At the r2SCAN level, RuNi3Pt2 (space group P3m1) shows a density of states N(E) averaged over approximately EF ± 0.2 eV of 1.086 states/eV per atom, a spin polarization P close to the Fermi level of -37.48 % and a maximum spin magnetic moment on a single atom of 0.896 μB.
According to MN15-L, MgGa2HfO6 (space group R3) (uniaxial strain ε = -1.5% along [0001]) has a computed minimum direct band gap of 4.809 eV.
At the r²SCAN+D3(BJ) level, VTi2S2Se4 (space group P3m1) shows a magnetization M of 0.11 Bohr magnetons per atom.
According to AM05, Rb3TaSe4 (space group I-43m) has a directionally averaged hole effective mass (harmonic mean) of 1.264 m_0.